DFT results

Task: estimate the PBE result for a molybdenum-for-niobium substitution (Mo$_{\mathrm{Nb}}$) in full-Heusler AlFe$_2$Nb (1 in 8) (remark: doubtful).
Answer: net magnetic moment of the simulation cell (spin only) 0.454 μ_B and maximum site-projected spin moment 0.047 μ_B

Q: What does PBEsol give for Si$_2$GeO$_6$ (C222, orthorhombic)?
A: The ρ$_{calc}$ is 2.790 g/cm3, the avg. NN distance r$_{NN}$ is 1.640 angstrom, the unit cell dimension a is 5.172 angstrom, the cell length b is 9.083 angstrom, the cell length c is 5.695 angstrom and the average distance from Si to its 4 nearest neighbors is 1.626 angstrom.

Task: estimate the PBE result for PdPtFe$_2$ (Pmmm, orthorhombic).
Answer: formation enthalpy -0.15 eV per atom

Q: What does PBE give for an iron-for-nickel substitution (Fe$_{\mathrm{Ni}}$) in CuAl2-type NiZr$_2$ (1 in 8)?
A: The substitutional energy is 0.62 eV.